Calculated properties

* Ta12Ag2Ir13 (C2), dopants far apart: HSE06 (remark: doubtful: it includes the strain energy of another functional's geometry) defect–defect interaction energy (negative if attractive) -0.494 eV
* Sc4PdZnGa2 (R-3m): HSE06 density of states N(E) averaged over approximately EF ± 0.2 eV 0.346 states/eV per atom
* RhCoCuAl3 (Amm2): HSE06 calculated VBM–CBM gap 0.00 eV
* Ni3ZnSi2 (P6/mmm), neutral Zn vacancy, 36-atom cell, from the pure elements: AM05 (remark: doubtful: it includes the strain energy of another functional's geometry) energy of formation 1.98 eV
* Cs2AgIrCl6 (Fm-3m), (110) facet, d_slab = 14.2 Å: HSE06 calculated VBM–CBM gap 1.82 eV
* Ti3Fe2Ru4Si3 (Imm2): SevenNet-l3i5 (machine-learned potential) vt (polycrystal) 2.591 km s⁻¹, elastic Debye temperature θD 370.9 K
* Co (Fm-3m), (110) facet, d_slab = 8.6 Å: MEAM (force field) surface formation energy 2.09 J/m2 [lab value: Co (Fm-3m): mean surface energy 1.95 J/m² (solid-vapour, near melting point)]
* Ag6ZnSn2 (Immm), (110) facet, d_slab = 8.5 Å: r2SCAN work function Φ 4.23 eV
* kesterite-type Cu2ZnGeS4, Sn on the Ge site, 1 in every 4 substituted: r2SCAN lattice parameter a 5.335 angstrom, unit-cell parameter c 10.60 angstrom, average of the 4 shortest interatomic distances from the doping site 2.417 angstrom, volumetric strain based on volume per atom 1.728 %
* Zr2NiS4 (Cm), (010) facet, d_slab = 9.1 Å: r2SCAN surface formation energy 0.97 J/m2
* CoIrAl2O8 (Immm): r2SCAN mass density 6.450 g/cm3, average nearest-neighbour interatomic distance 1.864 angstrom, lattice parameter a 5.842 angstrom, b lattice parameter 6.111 angstrom, unit-cell parameter c 6.247 angstrom, mean nearest-neighbour (NN) distance of iridium for a coordination number of 6 1.914 angstrom
* Zr2ZnGa3 (R-3m), Y substituting for Zr, 1 in 8: r2SCAN energy of substitution 0.16 eV
* MoNiCu2 (P4mm), (110) facet, d_slab = 7.3 Å: PBEsol work function Φ 4.54 eV
* YMnCo4 (F-43m): MS0 density of states N(E) averaged over approximately EF ± 0.4 eV 0.894 states/eV per atom, spin polarization near the Fermi level -63.62 %, highest spin moment of any atom 3.960 μB
* La2Pd3CuAl4 (P-4m2), Li substituting for Pd (4-fold site), 1 in 12: r2SCAN lattice parameter a 4.406 angstrom, unit-cell parameter c 10.11 angstrom, average of the 4 shortest interatomic distances from the doping site 2.605 angstrom, volumetric strain based on volume per atom 0.465 %
* δ-MoN (P63mc): r2SCAN density of states N(E) averaged over approximately EF ± 0.4 eV 0.362 states/eV per atom
* argutite (GeO2), Te on the Ge site, 1 in every 16 substituted: HSE06 lattice parameter a 4.448 angstrom, unit-cell parameter c 2.902 angstrom, average of the 6 shortest interatomic distances from the doping site 2.087 angstrom, volumetric strain based on volume per atom 3.228 %
* VCo2NiSi5 (P3m1), In on the Si site (site 1 of 5), 1 in every 20 substituted: r2SCAN+rVV10 energy of substitution 1.65 eV
* LaCuGa3 (I4mm), (100) facet, d_slab = 6.4 Å: r2SCAN (remark: doubtful) density of states N(E) averaged over approximately EF ± 0.2 eV 0.434 states/eV per atom
* TiNiAl2, (001) thin film, thickness: approx. 12 Å, indexing: ordered cell: optB86b-vdW work function Φ 4.18 eV
* filled skutterudite Co4SnSb12, Zn on the Co site, 1 in every 8 substituted: PBEsol density of states N(E) averaged over approximately EF ± 0.4 eV 0.429 states/eV per atom
* Zn2Sn2AsSb3 (C2), Bi on the Sb site (site 1 of 2), 1 in every 12 substituted: PET-OMat-S (machine-learned potential) energy of substitution 0.28 eV
* Hf5C4N, (100) thin film, parent-cubic {310} orientation, thickness of about 11 Å, with replacement of the outermost carbon by oxygen: PBEsol density of states N(E) averaged over approximately EF ± 0.2 eV 0.234 states/eV per atom
* NbF4 (I4/mmm), 2D sheet, number of layers: 1: HSE06+D3(BJ) density of states N(E) averaged over approximately EF ± 0.2 eV 0.269 states/eV per atom
* CaAgGe2 (Pnma), Y on the Ca site, 1 in every 8 substituted: HSE06 density of states N(E) averaged over approximately EF ± 0.4 eV 0.212 states/eV per atom
* SrAgCu2 (R3m), (11-20) surface, 8.6 Å film: MS0 density of states N(E) averaged over approximately EF ± 0.2 eV 0.415 states/eV per atom
* ordered Sn0.5Ge0.5Se2 (Pc), neutral vacancy on the Se sublattice (site 3 of 4), relative to the pure elements, supercell of 36 atoms: PBEsol (remark: doubtful: it relaxed to a cell whose proportions differ from the given one's by over 8%) energy of formation 1.00 eV
* LiSO3F (C2/m), 2D sheet, 2-layer-thick film: r2SCAN+rVV10 calculated VBM–CBM gap 6.95 eV
* Ti5Pt5Ge3Si2 (Cm): r2SCAN-L calculated maximum bandgap in the neighbourhood of the Fermi energy 0.966 eV, calculated energy separation between the highest filled and lowest empty states 0.966 eV
* PbMn2Br6, Cl on the Br site (next to 3 Mn) in a sheet, 1 in every 18 substituted: BEEF-vdW IP 6.57 eV
* Ba4IrS6 (R-3c): LAK volume per atom 28.2 Å^3/atom
* Ag2TcI6 (R-3), sheet, 1 layer: HSE06 density of states N(E) averaged over approximately EF ± 0.2 eV 0.934 states/eV per atom